Calculated properties

Within PBEsol on HSE06 geometries, C on O's site next to W on Hf's site in monoclinic HfO2 in P21/c (charge -1, spin 1/2, on the O site with 4 Hf at a mean 2.20 Å, about C1 symmetry, nucleus: W with 1 C at 1.85 Å and 6 O at 2.00 to 2.71 Å, part of the defect and with the most spin) is found to have a Voronoi atomic spin population ρ of 0.718 electrons. Within r2SCAN on HSE06 geometries, C_{Si}–C_{Si} in beta-silicon carbide (3C polytype, charge +1, spin 1/2, about Cs symmetry, nucleus: C with 4 Si at 1.88 to 1.89 Å, 2.93 Å from the atom with the most spin, mean of 2 alike) is found to have a Voronoi atomic spin population ρ of 0.037 electrons.